Computed values

With r²SCAN+rVV10, we obtain for wurtzite-type GaN with strontium substituted on 4.17% and titanium on 4.17% of the cation sites (σ = 0, single SQS configuration, Ga44Sr2Ti2N48) an average QTAIM atomic charge of Ga of 1.66 e, an average QTAIM atomic charge of Sr of 1.44 e, an average QTAIM atomic charge of Ti of 2.04 e and an average QTAIM atomic charge of N of -1.66 e.